Cs2CuAuI6 in I4/mmm, neutral Cs interstitial, 30-atom cell by HSE06 => calculated largest spacing between adjacent energy levels near the Fermi level 1.736 eV, calculated E_LUMO − E_HOMO 0.000 eV
BaKSb in F-43m, cubic by PBEsol => calculated largest spacing between adjacent energy levels near the Fermi level 1.169 eV, calculated E_LUMO − E_HOMO 1.169 eV